First-principles data

r2SCAN+rVV10 predicts that HfS₂ (hafnium(IV) sulfide) (P3̄m1) (1T phase, [21̄1̄0] uniaxial tensile loading, remaining stresses relaxed to zero) (remark: past the first instability in r2SCAN+rVV10) has a gap between the layers (at 25.6% tensile strain) of 2.470 Å.

r2SCAN+rVV10 predicts that SnS₂ (stannic sulfide) (P3̄m1) (1T phase, [21̄1̄0] uniaxial tensile loading, remaining stresses relaxed to zero) (remark: past the first instability in r2SCAN+rVV10) has a gap between the layers (at 17.5% tensile strain) of 2.786 Å, a gap between the layers (at 20% tensile strain) of 2.749 Å, a gap between the layers (at 22.5% tensile strain) of 2.709 Å, a gap between the layers (at 25% tensile strain) of 2.657 Å, a gap between the layers (at 27.5% tensile strain) of 2.612 Å and a gap between the layers (at 30% tensile strain) of 2.565 Å.

r2SCAN+rVV10 gives Sb₂Te₃ (diantimony tritelluride) (R3̄m) (tetradymite structure, uniaxial tensile stress along [101̄0]) a gap between the layers (at 0% tensile strain) of 2.976 Å, a gap between the layers (at 1% tensile strain) of 2.965 Å, a gap between the layers (at 2.5% tensile strain) of 2.935 Å and a gap between the layers (at 5% tensile strain) of 2.869 Å.